Calculated properties

bare Mo(110), surface Mo atom (bonded to 10 Mo, and to C of the adsorbate; 0.1 Å above the adsorbate-free surface's top heavy atom) beside intact adsorbed COS, coverage 0.89 per nm²
functional: PBEsol ΔSCF on r2SCAN+rVV10 geometries
remark: its lab check passed, but had no case like this; partly dissociated, with a bond stretched by over 18%; at best metastable, as a reacted form is lower
Mo 3d5/2 core-level binding energy relative to EF (calibrated against one experimental peak): 227.72 eV
molybdenum 3d5/2 core-electron binding energy shift (ΔCEBE) from the same level in the substrate: -0.18 eV

ordered Ga0.5Al0.5Sb [P-4m2, #115], Co replacing Al, alloy with an ordered atomic arrangement
functional: DFT-HSE06
nearest-neighbour distance dNN of Co (neighbour: Sb), charge 0: 2.59 Å
Δr(Co) from the lattice site, q = 0: 0.01 Å
nearest-neighbour distance dNN of Co (neighbour: Sb), charge -1: 2.59 Å
Δr(Co) from the lattice site, q = -1: 0.01 Å

interstitial oxygen near the HfO2/Ge(001) heterointerface, 5.9 Å into the amorphous HfO2 from interface 1, the upper (001) face of Ge against HfO2, bonded to 3 Hf + 1 O at charge 0, bonded to 3 Hf at charge -2
functional: HISS
remark: one site in one model; one charge is only metastable; the same calculation in HSE06 missed its lab check
trap energy ET − EV for the 0/-1 transition, referenced to the Ge valence band: 1.06 eV

non-crystalline Ga-Zn oxide of metal composition Ga:Zn = 2:1, Zn atom (bonded to 4 O; 3.66 Å from the defect) at an O vacancy holding one H (charge +1; as H on metal; the missing O was bonded to 2 Ga and 1 Zn; nearest metals Ga at 1.6 Å, Zn at 1.9 Å, Ga at 2.1 Å, Zn at 3.4 Å and Zn at 3.7 Å)
functional: HSE06 on r2SCAN geometries
remark: such values missed their lab check; a learned potential made the glass
⁶⁷Zn quadrupolar coupling constant C_Q: 30.3 MHz

vapor-phase reaction of Pt(CH2CHCH2)2 with SiH3N(CH3)2 to form Pt(CH2CHCH2)(N(CH3)2) and SiH3CH2CHCH2
functional: r2SCAN-D4//ωB97X-D3(BJ)
remark: not checked against measurements
singlet TS enthalpy at 298 K with respect to the isolated reactants (step 2 of 2): 80.2 kJ mol⁻¹

reaction SiH4* + Br* → SiH3* + HBr* on Si-terminated Mo3Si(110) precovered with 7.4 Br per nm², cell cross-section 1.35 nm^2
functional: r2SCAN+rVV10//rev-vdW-DF2
remark: not checked against measurements; the layer rearranges into a higher form than its reference, and a lower one may exist; an adsorbed state may be short-lived
ΔEr (each adsorbed species calculated separately): 0.42 eV

3C-CSi, complex of O replacing C and a C antisite on the Si site, 3C polytype, charge +1, C3v symmetry, local vibrational mode: the highest of 2, mostly of atoms other than the defect's C and O, in a phonon gap
functional: PBEsol at r2SCAN's lattice
remark: its lab check passed, but had no case like this
mode frequency (harmonic): 713 cm⁻¹

gas-phase dissociative electron attachment e⁻ + La(NH2)(OEt)2 → La(NH2)(OEt)⁻ + OEt
functional: r2SCAN-D4//ωB97X-D3(BJ)
remark: not checked against measurements; a structure keeps a stray imaginary mode
reaction threshold energy from thermochemistry at 0 K: 3.97 eV

bond-breaking step (CH3)2NNH2* → CH3N(CH2)NH2* + hydrogen adatom on rhodium (111) with a preadsorbed NH density of 7.9 nm⁻², cell cross-section 1.01 nm^2
functional: RPBE//rev-vdW-DF2
remark: the barrier may be too high, as the path starts above the reactants' lowest state; it binds differently on the clean surface
transition-state destabilisation relative to the clean surface, both energies referenced to the gas (positive = less stable): 1.54 eV

surface reaction AlI3(ads) → AlI2(ads) + I(ads) on Al/Ni-terminated NiAl(110) initially covered with PF3 at 3.2 per nm², cell cross-section 0.94 nm^2
functional: RPBE//rev-vdW-DF2
remark: it may split as it lands; the saddle has no imaginary mode on a rigid slab; the layer rearranges into a higher form than its reference, and a lower one may exist; an earlier saddle may be higher; the reactant is unbound in this method, so this means little
Ea from the adsorbed reactant: 0.11 eV

a 5-atom Ru cluster on monolayer MoTe2, unreacted with the surface
functional: rev-vdW-DF2
remark: the same calculation in r2SCAN+rVV10 missed its lab check; rests on an intact structure that is metastable against reacting with the surface; the flat form isn't level
E_upright/heaped − E_flat: -0.91 eV

*Co(CH2CHCH2)(CO)3 + *O → *Co(CH2CHCH2)(CO)2 + *CO2 on Co(0001)
functional: r2SCAN+rVV10//rev-vdW-DF2
remark: this method puts whole depositions too far uphill; a ligand is bound by another atom than usual; its magnetic state may differ from rev-vdW-DF2's
ΔEr (each adsorbed species calculated separately): 0.71 eV

Zr(C2H5)Cl3(ads) → ZrCl3(ads) + C2H5(ads) on Al-terminated ZrAl3-type ZrAl3(110)
functional: rev-vdW-DF2
remark: this method puts whole depositions too far uphill
ΔEr (each adsorbed species calculated separately): 0.44 eV

hexagonal La2O3 [P-3m1, #164], complex of Hf replacing La and Hf replacing La, charge -1, spin 1/2, about C1 symmetry, nucleus: La with 7 O at 2.31 to 2.79 Å, 3.84 Å from the atom with the most spin
functional: DD-PBE0 on HSE06 geometries
remark: this charge is never the stable one; the cell is far too small for this state
spin density integrated over the atom's Voronoi cell: 0.005 electrons

cyclo[CCCHCHCHCH] adsorbed on Si/Ti-terminated Ti5Si3(0001)
functional: r2SCAN+rVV10//rev-vdW-DF2
remark: the same calculation in rev-vdW-DF2 missed its lab check; run without spin, with rev-vdW-DF2's change with spin added; the program warned about an electronic state
reaction energy of formation from gaseous CH4 and gaseous H2: 5.70 eV

Ru [P6_3/mmc, #194], brittle cleavage along a (0001) sheet of Y solutes occupying Ru lattice sites, 3.95 Y atoms/nm² (1 per 4 primitive in-plane cells), charge-neutral supercell, cleavage plane between atomic layers 2.13 Å apart, Y in the crystal prior to cleavage
functional: DFT-r2SCAN
net Bader charge of yttrium: 1.46 e
minimum Y-Ru distance: 2.704 Å
out-of-plane expansion at the sheet: 0.22 Å

elementary step Al(C2H5)2(ads) + CuI(ads) → Al(C2H5)2I(ads) + Cu(ads) on θ-CuAl2(101) (Al/Cu termination)
functional: harmonic transition-state theory on rev-vdW-DF2
remark: this method missed its lab check on barriers; a bond is so stretched that an adsorbate may be little more than its pieces
log10 kb (s⁻¹ per site, unit coverages) at 300 °C: 9.3

a-In–Ga–Zn–O with cation ratio In:Ga:Zn = 5:1:3, O atom (bonded to 2 In, 1 Ga and 1 Zn; to 1 In, 1 Ga and 1 Zn without the defect; 2.15 Å from the defect) at interstitial H (charge -1; as a hydroxyl; nearest metals Zn at 2.6 Å, Zn at 2.6 Å, In at 2.6 Å, In at 2.6 Å and Ga at 2.7 Å)
functional: DFT-r2SCAN
remark: not checked against measurements; a learned potential made the glass; metals trap two of the electrons, and in HSE06 such forms are almost never as stable as charge +1; includes a lasting rearrangement of the glass; without the cell's charged background, about 0.2 eV higher per unit of positive charge; with the core hole its sign may differ
O 1s XPS binding energy shift (initial-state approximation) referenced to the mean of all O sites in the defect-free film: 0.33 eV
O 1s BE shift (initial state only, same atom, defective minus pristine): -0.14 eV

a-In–Ga–Zn–O with cation ratio In:Ga:Zn = 3:2:1, H atom (neighbours In at 1.87 Å (which has 5 O), In at 2.01 Å (5 O); nearest O at 2.58 and 2.68 Å) at an O vacancy holding one H (charge -1; as H on metal; the missing O was bonded to 3 In; nearest metals In at 1.9 Å, In at 2.0 Å, In at 2.4 Å, In at 3.0 Å and Ga at 3.5 Å)
functional: HSE06 on r2SCAN geometries
remark: such values missed their lab check, which had only other elements; a learned potential made the glass; metals trap two of the electrons, and in HSE06 such forms are almost never as stable as charge +1
²H quadrupole coupling constant C_Q: 0.037 MHz
electric field gradient asymmetry parameter: 0.79

SiH3Cl adsorbed on an IrSi(011) slab (axes b < a < c), Si-terminated and precovered with 5.1 F per nm², cell cross-section 1.57 nm^2
functional: r2SCAN+rVV10//rev-vdW-DF2
remark: the same calculation in rev-vdW-DF2 missed its lab check on clean surfaces; it may split as it lands
adsorbate binding energy (negative = attractive): -0.68 eV

vapor-phase elimination of atomic Br from NbBr5 to give NbBr4
functional: CCSD(T)//ωB97X-D3(BJ)
remark: not checked against measurements
bond strength (BDE, 0 K): 2.14 eV

non-crystalline Ga-Zn oxide of metal composition Ga:Zn = 5:1, H atom (neighbours Zn at 1.62 Å (which has 3 O), Ga at 1.76 Å (4 O); nearest O at 2.25 and 2.48 Å) at interstitial H (charge -1; as H on metal; nearest metals Zn at 1.6 Å, Ga at 1.8 Å, Ga at 2.7 Å, Ga at 2.8 Å and Ga at 2.8 Å)
functional: DFT-r2SCAN
remark: such values missed their lab check, which had only other elements; a learned potential made the glass; usually not the lowest form at this charge
²H quadrupole coupling constant C_Q: 0.075 MHz
electric field gradient asymmetry parameter: 0.21

a-In–Ga–Zn–O with cation ratio In:Ga:Zn = 2:1:3, Zn atom (bonded to 4 O; 3.13 Å from the defect) at an O vacancy holding one H (charge -1; as H on metal; the missing O was bonded to 1 In, 1 Ga and 1 Zn; nearest metals Zn at 1.7 Å, Ga at 1.7 Å, In at 2.3 Å, In at 2.8 Å and Zn at 3.2 Å)
functional: LAK on r2SCAN geometries
remark: such values missed their lab check; a learned potential made the glass; it may ionize in a larger cell; metals trap two of the electrons, and in HSE06 such forms are almost never as stable as charge +1
⁶⁷Zn quadrupolar coupling constant C_Q: 29.0 MHz

W–N bond cleavage in WO2(OH)-NHWO2OH (a cluster model of an oxidized tungsten nitride surface) by OH⁻ in aqueous solution, reactants plus 3 explicit H2O, etchant conc. 1 M, hydrolysis route
functional: r2SCAN-D4/SMD//B3LYP-D4
remark: this method missed its lab check; the change with temperature is unreliable; the metal has fewer neighbors than in many solids, so may react far more easily than its film; the metal may hold too few waters; ωB97M-V's barriers on metals are below measured ones; forms with a further bridge, which can be much lower, were left out
log10 k (Eyring, per bond, k in s⁻¹, 80 °C, 1 M etchant): 11.4